DFT results

* Cu2ScSi (space group #63): GGA-PBEsol lowest optical-branch frequency at the BZ center (negative for an imaginary mode) 107.6 cm^-1
* RhPd3 (space group I4/mmm), (100) surface, 3.9 Å film: GGA-PBEsol work function φ 5.2 eV
* Mg2HgZnSe3S (space group Cm): GGA-PBEsol average nearest-neighbor distance around Se (CN = 4) 2.557 Å, average nearest-neighbor distance around S (CN = 4) 2.454 Å
* MoTa4 (space group #166): PET-MAD-S 1.6 (machine-learned potential) (remark: without LO-TO splitting) ω_max(Γ) 183 cm^-1
* MoW4Ge5Si5 (space group #1), Al replacing Ge (next to 2 Ge, 3 Si and 5 W), substituted fraction x = 1/10: r²SCAN density of states within about 0.4 eV of the Fermi energy 0.198 states/eV per atom
* CoIr2Zr (space group #12): PET-OMat-S (machine-learned potential) bulk modulus 235 GPa
* IrNb14Ta (space group #65), neutral Nb-site vacancy (site 3 of 6), 32-atom host supercell, chemical potentials taken from the elemental phases: GGA-PBEsol formation energy E_f 3.3 eV
* GaMg3 (space group #221): PET-MAD-S 1.6 (machine-learned potential) volume per atom 20 A^3/atom
* Al3In2N5 (space group #160), neutral N-site vacancy (site 4 of 5), cell size N_atoms = 40: r²SCAN calculated energy gap between occupied and unoccupied states 0.000 eV
* CuAsSe2(100) surface (space group #33), d_slab = 3.8 Å: LDA ionisation energy 5.2 eV
* Al2CuZr (space group #12): r²SCAN+rVV10 density of states within about 0.4 eV of the Fermi energy 0.293 states/eV per atom
* Ir2B3 (space group P63/mmc), neutral O interstitial, 70-atom cell, Ir-rich: HSE (remark: doubtful: it includes the strain energy of another functional's geometry) formation energy E_f -0.8 eV